r2SCAN+rVV10 gives a Si dangling bond (backed by three O) near the interface of SiO2 on Si0.75Ge0.25(110) strained to Si (4.3 Å into the amorphous SiO2 from interface 2, total charge 0, reaction: Si-H + HCl → Si-Cl + H2) (remark: one path at one site in one model; not checked against measurements) an energy of the activated complex (ref. charge-neutral passivated site alone and free HCl) of 1.68 eV, an E_final − [E(isolated neutral passivated site) + E(HCl, gas)] of -0.82 eV and a ΔE of reaction, isolated reactants to isolated products of -0.83 eV.